We ran r2SCAN meta-GGA on an In atom (with a share of the trapped electrons; neighbours O at 2.16, 2.19, 2.19, 2.25 and 2.55 Å; nearest metal Zn at 2.63 Å; 2.0 Å from the defect) at an O vacancy (charge 0; the missing O was bonded to 1 In, 1 Ga and 2 Zn; nearest metals Zn at 1.8 Å, Ga at 1.9 Å, In at 2.0 Å, Zn at 2.5 Å and Zn at 3.7 Å) in amorphous InGaZnO4 (cooled at 270 K/ps) (remark: a learned potential made the glass) and found that its change in s-orbital occupation in the atomic sphere relative to the same atom in the defect-free structure is 0.06.